DFT results

We ran PBEsol ΔSCF on r²SCAN+rVV10 geometries on a C atom (in C5H7O2; bonded to 3 H and C; one of 2 alike) of reacted acetylacetone (enol) (split into C5H7O2 (on Zr) and H (on O)) on pristine monoclinic ZrO2(-111) (coverage = 0.75/nm2) (remark: not checked against measurements; other products may be lower) and found that its core-level C 1s binding-energy shift (relative to C bonded to 3 H and C in gaseous Hacac, 1.50 Å from its heavy neighbour) is -0.78 eV. When orthorhombic hafnium monosilicide(111) [Pnma] (outer planes as cut: Hf/Hf/Si/Hf at depths of 0.0/0.3/0.6/0.7 Å, axes: 6.9 × 3.8 × 5.2 Å) is calculated with r²SCAN+rVV10//rev-vdW-DF2 (remark: not checked against measurements), the surface energy (at mid-range chemical potentials) is 2.9 J/m2. We ran transition-state theory on HSE06-D3(BJ)//r²SCAN+rVV10 on the reaction Ru(tmm)(CO)3 → Ru(tmm)(CO)2* + CO (Ru(tmm)(CO)3 = tricarbonyl(trimethylenemethane)ruthenium) at a full inhibitor layer of hexafluoroacetylacetone (enol) (bound by Hhfac + NH2* → C5HO2F6* + NH3; 1.7 per nm²) on amorphous Si3N4 surface with 4.3 NH2 nm⁻² and 4.3 NH nm⁻² (1.16 nm² periodic slab, gas held at 10 Pa) (remark: not checked against measurements; an unconfirmed saddle; its edge-sharing tetrahedra may be unusually reactive; one patch of a glass that a learned potential made; the slab has a lower form; with estimated vibrations) and found that its log10 of the net rate per site in s⁻¹, ignoring competing reactions (150 °C) is -26.0, its log10 of the net rate per site in s⁻¹, ignoring competing reactions (250 °C) is -21.1 and its log10 of the net rate per site in s⁻¹, ignoring competing reactions (350 °C) is -17.7. We ran r²SCAN+rVV10 on the reaction O-ZnEt* + O3 → O-Zn(CH2CH2-OOOH)* (oxidant's insertion; following O-H* + ZnEt2 → O-ZnEt* + C2H6; the grafted Zn is bonded to one O and one OH of the surface) on hydroxylated wurtzite ZnO(0001) surface with a bridging OH density of 5.6 nm⁻² (1.08 nm² slab cell) (remark: the polar slab has an unscreened field) and found that its zero-point correction to the transition-state energy (relative to the separated reactants) is -0.12 eV and its zero-point correction to the reaction energy (from the separated reactants to the product) is 0.14 eV. We ran transition-state theory on rev-vdW-DF2//r²SCAN+rVV10 on the reaction C-H* + RuO4 → C-(RuO4·H)* at a full inhibitor layer of butyltrihydroxysilane (bound by Si(nBu)(OH)3 → SiC4H11O3* + H*; 2.8 per nm²), less one molecule per cell, on methylated a-SiO2 representing SiOCH, with surface densities of 2.8 nm⁻² for Si-CH3 and 1.4 nm⁻² for OH (1.45 nm² periodic slab, gas held at 10 Pa) (remark: not checked against measurements; one patch of a glass that a learned potential made; the slab may have a lower form; with estimated vibrations) and found that its log10 of the net rate per site in s⁻¹, ignoring competing reactions (150 °C) is -7.7, its log10 of the net rate per site in s⁻¹, ignoring competing reactions (250 °C) is -6.5 and its log10 of the net rate per site in s⁻¹, ignoring competing reactions (350 °C) is -7.1. When an O atom (of a hydroxyl; neighbours Ga at 1.90 Å (which has 5 O), Ga at 2.01 Å (6 O); H at 0.969 Å; 0.97 Å from the defect) at interstitial H (charge +1; as a hydroxyl; nearest metals Ga at 2.3 Å, Ga at 2.6 Å, Ga at 2.7 Å, Ga at 2.8 Å and Ga at 2.9 Å) in am-Ga2O3 (convolved with a 1 eV broadening function, energies calibrated on the observed peak of ZnO) is calculated with r²SCAN with half a core hole (remark: such values missed their lab check; a learned potential made the glass; includes a lasting rearrangement of the glass), the onset of the O K-edge absorption (where the cross-section reaches 0.25 Mb) is 534.59 eV, the centroid of the O K-edge absorption (over 528 to 548 eV) is 540.50 eV, the peak energy of the O K-edge absorption (1st of 2 peaks) is 537.2 eV and the peak energy of the O K-edge absorption (2nd of 2 peaks) is 541.9 eV. We ran DFT (LDA) on a 5-layer stack of BN in Ab Ca Ab Ba Ac stacking (stacking listed bottom to top, anions in uppercase) (remark: not checked against measurements; the LDA lacks long-range dispersion) and found that its interlayer binding energy (per interface) is 10.23 meV/Å². When the band of the N-H stretch of hydrogen-bonded NH3 bonded to Ga (the 3rd highest in wavenumber of 3 such; 3 modes per cell) on GaN(0001), with NH2 on three in four of the top Ga atoms and NH3 on the rest (1.0 nm² cell) is calculated with r²SCAN+rVV10 (remark: the slab has an unscreened polarization field), the harmonic wavenumber (intensity-weighted mean) is 3028 cm-1 and the harmonic wavenumber with D in place of H is 2184 cm-1.